Computed values

Task: estimate the r2SCAN+rVV10 result for EtCOOH adsorbed on bare Mo(110) (0.89 intact molecules per nm²).
Answer: shortest bond from adsorbate O to surface Mo 2.14 Å, shortest bond from adsorbate C to surface Mo 2.17 Å and largest change in C-O bond length on adsorption 0.242 Å